Simulation summary

Ni3AuSi6 [R-3m] was studied in r2SCAN, where its bulk modulus equals 165 GPa. A neutral vacancy on the O sublattice in PbB4O7 [Pmn2_1] (O-rich) was studied in r2SCAN, where its formation energy equals 6.18 eV.